First-principles data

[r²SCAN-D4//ωB97X-D3(BJ)] the gas-phase dissociative ionization e⁻ + TiF(NH2) → TiF + NH2⁺ + 2 e⁻ (remark: not checked against measurements): thermochemical threshold energy at 0 K = 15.03 eV